FeSb (space group Pnma, no. 62), spin-paired calculation | r²SCAN | formation energy: 0.39 eV per atom [experiment: FeSb (P63/mmc): formation enthalpy = -10 kJ/mol (298 K)]
Cd2Na6S5 (space group Imm2, no. 44) | G0W0@r2SCAN | least direct gap by G0W0 from r2SCAN: 3.68 eV | excess of the least direct gap over the band gap by G0W0 from r2SCAN: 0.00 eV
ArBr2CCr2 (space group P-3m1, no. 164) | r2SCAN+rVV10 | density: 4.68 g/cm³ | energy above competing phases: 96 meV/atom | cohesive energy: 3.45 eV/atom
brookite O2Ti (space group Pbca, no. 61) | r2SCANh | net magnetic moment: 0.00 μB per atom
Fe3PdN (space group Pm-3m), transition: Curie | PBE force theorem, mean field | mean-field Curie temperature by the force theorem: 1308 K
Co15Fe2Th2 (space group R-3m, no. 166) | r²SCAN | net magnetic moment: 1.51 μB per atom
Cr(SO4)Cl (space group C2/c) | r2SCAN+U | net magnetic moment: 0.00 μB per atom
AsRbZn (space group P-6m2, no. 187) | r²SCAN | net magnetic moment: 0.00 μB per atom
Co2MnMoO6 (space group R3) | r2SCAN+U (remark: the magnetic order is undecided) | largest atomic moment: 4.09 μB | magnetisation: 0.00 T | lead of parallel spins over the best other order: -18 meV per magnetic atom
Fe4LiNiO8 (space group R3m, no. 160) | r²SCAN | largest atomic moment: 3.76 μB | magnetisation: 0.90 T | size of the spin polarisation at Fermi level: 100 % | lead of parallel spins over the best other order: -174 meV per magnetic atom
F8Mn3O2Rb3 (space group Amm2, no. 38) | r2SCAN+U | formation energy: -2.70 eV per atom
MoN2Zn (space group P63/mmc, no. 194) | DD-r2SCANH with spin-orbit coupling | excess of the least direct gap over the band gap by DD-r2SCANH: 1.30 eV